## Si(111):H with one H on every atop site, band of the torsion of CH3 bonded to N (mixed with the torsion of CH3 bonded to C; Hf-N stretch of N bonded to two C and Hf; one mode per cell) at the reacting site after the step Si-H* + Hf(NEtMe)4 → Si-Hf(NEtMe)3* + HNEtMe, supercell cross-section 1.2 nm²
rev-vdW-DF2 results
remark: not checked against measurements; the product may have lower forms
IR intensity per cell with the field normal to the surface: 0.0 km/mol

## hydroxylated (0001) surface of α-Al2O3 at a bridging OH coverage of 15.3 nm⁻², band of the O-C stretch of CH3 bonded to O (the lower in wavenumber of 2 such; 2 modes per cell) at the reacting site after the step O-H* + Hf(OMe)4 → O-Hf(OMe)3* + MeOH, supercell cross-section 1.4 nm²
PBEsol results
remark: not checked against measurements; the product may have lower forms; rough, from few k-points
infrared intensity per cell, sum of the two in-plane polarizations: 290 km/mol

## Ge(100)-(2×1), with one OH and one H on each dimer, and every OH on the same side of the row, band of the twist of CH2 bonded to C and N (mixed with the rock of CH3 bonded to C; the lower in wavenumber of 2 such; 2 modes per cell) at the reacting site after the step O-H* + Hf(NEtMe)4 → O-Hf(NEtMe)3* + HNEtMe, 1.3 nm² cell
PBEsol results
remark: not checked against measurements; the product may have lower forms
IR intensity per cell with the field normal to the surface: 2.6 km/mol

## NH2/H-terminated AlN(10-10) (one NH2 on each surface Al, one H on each surface N), band of the C-H stretch of CH3 bonded to N (the 3rd highest in wavenumber of 3 such; one mode per cell) at the reacting site after the step N-H* + Hf(NMe2)4 → N-Hf(NMe2)3* + HNMe2, supercell cross-section 0.9 nm²
rev-vdW-DF2 results
remark: not checked against measurements; the product may have lower forms
IR intensity per cell with the field normal to the surface: 0.1 km/mol

## hydroxylated wz-ZnO(10-10) (surface densities in nm⁻²: terminal OH 3.0, bridging OH 3.0, H2O 3.0), band of the bend of OH bonded to Zn (mixed with the torsion of OH2 bonded to Zn; 4 modes per cell), supercell cross-section 1.3 nm²
PBEsol results
remark: not checked against measurements
IR intensity per cell with the field normal to the surface: 16 km/mol

## hydroxylated α-cristobalite SiO2(101) (single silanols, 4.9 OH/nm²), band of the S-H stretch of SH bonded to Hf (one mode per cell) at the reacting site after the step O-HfCl3* + H2S → O-HfCl2(SH)* + HCl (earlier: HfCl4 binds at O-H and loses Cl as HCl), supercell cross-section 1.6 nm²
r2SCAN+rVV10 results
remark: not checked against measurements; the product may have lower forms
IR intensity per cell with the field normal to the surface: 0.0 km/mol

## β-phase Si3N4 (0001) surface with areal densities of 6.0 NH2/nm² and 6.0 NH/nm², band of the antisymmetric N-H stretch of weakly hydrogen-bonded NH2 bonded to Si (5 modes per cell) at the reacting site before the step N-H* + Hf(NEtMe)4 → N-Hf(NEtMe)3* + HNEtMe, supercell cross-section 1.5 nm²
rev-vdW-DF2 results
remark: not checked against measurements
IR intensity per cell with the field normal to the surface: 18 km/mol

## amorphous HfO2 slab bearing 6.7 OH per square nanometer of surface, band of the bend of OH bonded to Hf (mixed with the bend of OH bonded to two Hf; the higher in wavenumber of 2 such; one mode per cell), supercell cross-section 1.2 nm²
PBEsol results
remark: not checked against measurements; one small patch, and a learned potential made the glass
IR intensity per cell with the field normal to the surface: 9.7 km/mol

## clean (0001) surface of ruthenium, band of the twist of NH2 bonded to two Ru (one mode per cell) at the reacting site after the step NH3 → NH2* + H* (NH3 dissociates at a bond to H), supercell cross-section 1.0 nm²
r2SCAN+rVV10 results
remark: not checked against measurements; the product may have lower forms
IR intensity per cell with the field normal to the surface: 0.0 km/mol

## diamond(111), with one H on each top C atom, band of the bend of CH bonded to three C (mixed with the motion of the slab's own bonds; 32 modes per cell), 0.9 nm² cell
PBEsol results
remark: not checked against measurements; rough, from few k-points
infrared intensity per cell, sum of the two in-plane polarizations: 10 km/mol

## hydroxylated MgO(111), with 13.1 bridging OH per nm², band of the O-H stretch of weakly hydrogen-bonded OH bonded to three Mg (one mode per cell) at the reacting site after the step O-H* + MoO2Cl2 → O-MoO2Cl* + HCl, supercell cross-section 0.9 nm²
PBEsol results
remark: not checked against measurements; the product may have lower forms
IR intensity per cell with the field normal to the surface: 99 km/mol